amorphous phase of In-Ga-Zn-O with 4:2:3 cation stoichiometry, Zn atom (bonded to 5 O; to 4 O without the defect; 2.40 Å from the defect) at interstitial H (charge -1; as a hydroxyl; nearest metals Zn at 2.4 Å, Zn at 2.4 Å, Ga at 2.5 Å, Zn at 2.6 Å and Ga at 2.8 Å)
functional: HSE06 on r2SCAN geometries
remark: such values missed their lab check; a learned potential made the glass; it may ionize in a larger cell; metals trap two of the electrons, and in HSE06 such forms are almost never as stable as charge +1
electric quadrupole interaction constant C_Q(⁶⁷Zn): 20.5 MHz

a-InGaZnO$_4$ cooled at a rate of 3 × 10¹² K/s, Zn atom (bonded to 4 O; 1.87 Å from the defect) at an O vacancy (charge 0; the missing O was bonded to 1 Ga and 2 Zn; nearest metals Ga at 1.4 Å, Zn at 1.8 Å, Zn at 1.9 Å, Ga at 2.9 Å and Ga at 3.0 Å)
functional: r2SCAN
remark: such values missed their lab check; a learned potential made the glass
electric quadrupole interaction constant C_Q(⁶⁷Zn): -12.2 MHz
electric field gradient asymmetry parameter: 0.51

amorphous phase of In-Ga-Zn-O with 5:1:6 cation stoichiometry, Zn atom (bonded to 5 O; to 4 O without the defect; 3.64 Å from the defect) at an O vacancy (charge +2; the missing O was bonded to 1 In and 3 Zn; nearest metals Zn at 2.0 Å, In at 2.3 Å, Zn at 2.4 Å, Zn at 2.5 Å and In at 3.6 Å)
functional: LAK on r2SCAN geometries
remark: such values missed their lab check; a learned potential made the glass
electric quadrupole interaction constant C_Q(⁶⁷Zn): 15.0 MHz

amorphous In-Ga-Zn oxide (In:Ga:Zn = 1:3:2), Zn atom (bonded to 5 O at 2.02 to 2.37 Å), defect-free, quenched sample 5
functional: HSE06 on r2SCAN geometries
remark: such values missed their lab check; a learned potential made the glass
electric quadrupole interaction constant C_Q(⁶⁷Zn): 19.4 MHz